DFT results

crystal	case	functional	remark	result
hydroxylated (101) surface of α-cristobalite SiO$_2$, 4.9 OH nm⁻², all single silanols	reaction O-Mn(EtCp)* + NH3 → O-Mn(NH2)* + EtCpH (co-reactant's ligand exchange; following O-H* + Mn(EtCp)2 → O-Mn(EtCp)* + EtCpH; the grafted Mn is bonded to one O and one OH of the surface), 1.63 nm² surface cell	HSE06-D3(BJ)//r2SCAN+rVV10	r2SCAN+rVV10 missed its lab check on barriers; a lower path may exist	energy barrier measured from the adsorbed state 1.39 eV; apparent activation energy (TS relative to the separated reactants) 0.47 eV
F-Ge(100) surface (2×1, 1 F on each dimer atom)	etch step (*Ge)2GeF2 + H2O(g) → (*Ge)GeF2(OH) + *GeH (H2O breaking the Ge-Ge back bond; once the site has reacted with 1 F2), 1.28 nm² surface cell	HSE06-D3(BJ)//r2SCAN+rVV10	r2SCAN+rVV10 missed its lab check on barriers	activation energy E$_a$ with respect to the adsorbed reactant state 1.59 eV; E(TS) − E(separated reactants) 0.93 eV; back-reaction barrier 0.71 eV
β-Si$_3$N$_4$(0001) (NH$_2$: 6.0/nm², NH: 6.0/nm²)	reaction N-H* + Nb(OEt)5 → N-Nb(OEt)4* + EtOH (first ligand exchange), 1.50 nm² supercell	r2SCAN+rVV10	this method missed its lab check on barriers	reaction barrier with respect to the adsorbed initial state 0.85 eV; ΔE‡ relative to separated reactants -0.52 eV; reverse activation energy relative to the adsorbed products 0.18 eV; overall activation energy (maximum energy increase from any state to any later state, including desorption) 1.27 eV
Si$_{0.5}$Ge$_{0.5}$(100)-(2×1):Cl (one Cl per dimer atom)	etch step (*Ge)GeCl3 → *GeCl + GeCl2(g) (GeCl2 leaving; once the site has reacted with 2 HCl), at the Ge coordinated before reaction to three Cl (2.15, 2.15, 2.16 Å) and one Ge (2.49 Å), the 2.15 Å and 2.49 Å bonds breaking, 1.22 nm² cell	RPBE//r2SCAN+rVV10	r2SCAN+rVV10 missed its lab check on barriers; includes the strain of a crowded layer; one random arrangement of the alloy	activation energy E$_a$ 0.70 eV
Si(111), with one Cl on each top Si atom	etch step (*Si)3SiCl + H(g) → (*Si)2SiHCl + *Si• (H• breaking the Si-Si back bond), 1.15 nm² cell	rev-vdW-DF2//r2SCAN+rVV10	r2SCAN+rVV10 missed its lab check on barriers; semilocal DFT tends to lower or remove radicals' barriers; the saddle may be that of another motion	energy barrier from the adsorbed state 0.21 eV; energy of the transition state relative to the isolated reactants 0.15 eV; transition-state energy relative to the final state, E$_{TS}$ − E$_{FS}$ 0.85 eV; overall barrier height, max(E$_j$ − E$_i$) for state j after state i 0.21 eV
hydroxylated α-Al$_2$O$_3$ (0001) with a bridging OH density of 15.3 nm⁻²	reaction O-H* + O-Sn(OH)3* → (O)2Sn(OH)2* + H2O (condensation; following O-H* + SnCl4 → O-SnCl3* + HCl and then O-SnCl3* + H2O → O-SnCl2(OH)* + HCl and then O-SnCl2(OH)* + H2O → O-SnCl(OH)2* + HCl and then O-SnCl(OH)2* + H2O → O-Sn(OH)3* + HCl; the grafted Sn is bonded to one O and two OH of the surface), 1.37 nm² supercell	RPBE//r2SCAN+rVV10	not checked against measurements; a higher saddle may lie on the way	energy barrier 0.59 eV; reverse activation energy relative to the adsorbed products 0.23 eV; overall activation energy (maximum energy increase from any state to any later state, including desorption) 0.83 eV